Calculated properties

Q: What does LAK on r2SCAN geometries give for a Ga atom (bonded to 4 O; 2.92 Å from the defect) at interstitial H (charge +1; as a hydroxyl; nearest metals Zn at 2.3 Å, In at 2.4 Å, Ga at 2.6 Å, In at 2.6 Å and Ga at 2.8 Å) in amorphous In-Ga-Zn-O (In:Ga:Zn = 1:2:1) (remark: such values missed their lab check; a learned potential made the glass)?
A: The nuclear quadrupole coupling constant C_Q of ⁷¹Ga is 14.3 MHz.